r²SCAN gives the Sc-Zn-Tl compound Sc3ZnTl2 (P4/mmm) a density ρ of 7.87 g/cc, an energy above the convex hull of competing phases of 18 meV/atom, a cohesive energy of the solid of 3.32 eV/atom and a Fermi-level density of states of 0.43 per eV per atom.

PBEsol, with HSE06's band energies predicts that copper zinc aluminum selenide (CuZn2AlSe4) (I-42m) has a hole weighted mobility μ_w of 51 cm²/Vs and a hole mobility perpendicular to the c axis in a tetragonal, trigonal or hexagonal crystal of 58 cm²/Vs.

r²SCAN+rVV10 gives cesium tin telluride (Cs2SnTe4) (Pnma) a total magnetic moment per atom of 0.00 μB/atom.

Boltzmann equation in r²SCAN+rVV10 gives chalcopyrite MgSiAs2 (I-42d) a proportion of κ_L due to wave-like phonon tunnelling at 300 K (Boltzmann equation, r2SCAN) of 0.65 %, an anisotropy factor κ_lat(max)/κ_lat(min) at T = 300 K from the BTE with the r2SCAN meta-GGA of 1.00, a lattice thermal conductivity along the least conductive direction at 300 K (BTE, r2SCAN) of 19.75 W/mK, a mean relative phonon linewidth at 300 K (BTE, r2SCAN) of 0.55 % and a BTE-calculated mean phonon thermal conductivity κ_ph at 300 K using the r²SCAN functional of 19.76 W/mK.